DFT results

Calculations on Te replacing Br (Te_Br) in InBr (indium(I) bromide) (Cmcm) (sublattice concentration 1/12) with PBE yield a length of lattice vector a of 4.712 Å, a b-axis lattice constant of 12.54 Å, a unit-cell edge length c of 4.463 Å, a mean dopant-site bond length (CN = 5) of 3.160 Å and a relative change in volume per atom of -3.714 %.